Simulation summary

A neutral missing Se atom (site 3 of 3) in ordered Hf0.5Zr0.5S0.5Se1.5 (#10) (24-atom cell) was studied in r2SCAN+D3(BJ), where its mean radial displacement of the defect's first coordination shell (positive outward) equals 0.047 Å and its largest displacement of a host atom equals 0.108 Å.
Within r2SCAN, the (11-20) surface of TiCoSi4 (#166) (3.6 Å film) is found to have a work function φ of 4.60 eV.
Within PBEsol, the neutral C interstitial in RuPt4Pd3 (#139) (32-atom cell, from the pure elements) is found to have an energy of formation of 1.14 eV.
Within HISS, ZrTiN (#59) is found to have a B_0 of 176 GPa.
Within HSE06, CdGeTeO6 (P312) is found to have a calculated widest band gap in the vicinity of the Fermi level of 3.738 eV and a calculated E_LUMO − E_HOMO of 3.738 eV.
Within MACE-MPA-0 (machine-learned potential), Cs2Sr4BiSbO10 (C2/m) is found to have a mean atomic volume of 17.7 Å^3/atom.
Within PBEsol, a neutral missing F atom in MoZnInF6 (#149) (27-atom cell) is found to have a calculated widest band gap in the vicinity of the Fermi level of 0.536 eV and a calculated E_LUMO − E_HOMO of 0.523 eV.
Within r2SCAN, the (1 0 1) surface of TaV2W3 (#123) (11.8 Å film) is found to have a DOS within ~0.2 eV of E_F of 0.817 states/eV per atom.
Within HLE17, an atomically thin sheet of ordered HfS1.5Te0.5 (#6) (2 layers) (remark: doubtful) is found to have an IP of 6.26 eV.
Within HSE06, the (1 0 0) surface of CaRhCoP2 (#119) (5.8 Å film) is found to have a magnetic moment of 0.00 μB per atom.
ordered Al0.5Ga0.5P0.25As0.5Sb0.25 (#1) was studied in optB88-vdW, where its reciprocal of the direction-averaged inverse hole effective mass equals 0.143 m_0 and its ΔH_mix relative to Ga4PAs2Sb (I-4) and Al4PAs2Sb (I-4) equals 3.871 meV per atom.
Within mBEEF, the (1 0 0) surface of KLi2SbSe4 (#121) (10.5 Å film) is found to have a calculated lowest direct bandgap of 2.073 eV.
A neutral S vacancy in NpS (Fm-3m) (32-atom cell, S-rich) was studied in PBEsol, where its energy of formation equals 5.21 eV.
A (001) film of La4GeSb (about 9 Å thick (on the ordered crystal's own axes), with Bi for the outermost Sb) was studied in vdW-DF3-opt2, where its DOS within ~0.2 eV of E_F equals 1.438 states/eV per atom.
In replacing W (site 1 of 2) in SnW2MoS8 (#25) (1 in 4) was studied in HSE06+D3(BJ), where its DOS within ~0.4 eV of E_F equals 0.259 states/eV per atom.
Within PBEsol, Si substituting for Zn in ilmenite-type ZnTiO3 (R-3) (1 in 8) is found to have a lattice constant a of 5.047 Å, a c-axis lattice parameter of 13.72 Å, a doped-site bond distance d_avg, averaged over the 6 nearest neighbours of 1.846 Å and a change in average atomic volume of -1.716 %.
Within HSEsol, the (10-10) surface of LaNi2Ga (#194) (10.8 Å film) is found to have a calculated bandgap of 0.00 eV.
Within PBEsol, the (1 0 1) surface of La3W2N6 (#139) (11.7 Å film) is found to have a surface formation energy of 1.36 J m-2.
Within r2SCAN, the (1 0 1) surface of Sc3AuIn2 (#123) (12.7 Å film) is found to have a surface formation energy of 1.32 J m-2.
Sc3VO7 (#20) was studied in r2SCAN, where its lattice constant a equals 7.124 Å, its b-axis length equals 9.779 Å and its c-axis lattice parameter equals 6.895 Å.
ordered Sr1.5Ca1.5Sn5 (#5) was studied in LAK (remark: doubtful: it includes the strain energy of another functional's geometry), where its formation energy equals -0.40 eV/atom.
NdIr2Ge2 (P4/nmm) was studied in HISS, where its DOS within ~0.2 eV of E_F equals 0.402 states/eV per atom, its spin polarization P close to the Fermi level equals -2.02 % and its max. atomic spin moment m_s equals 3.038 μ_B.
Ga replacing Sn in La3Sn4Bi (#140) (1 in 16) was studied in HSE06, where its DOS within ~0.4 eV of E_F equals 0.457 states/eV per atom.
The (1 1 0) surface of Ca3Pd2Ag (#123) (7.5 Å film) was studied in HISS, where its work function φ equals 3.10 eV.